Calculated properties

individual Sc atom on a free-standing 1H-MoTe2 monolayer in which O occupies one Te site of the upper Te plane, deposited from above, final relaxed position, 63 atoms in the periodic sheet
functional: r2SCAN+rVV10
ε_HOMO relative to E_vac on the atom's side: -4.05 eV
absolute LUMO level on the vacuum scale, atom side: -3.59 eV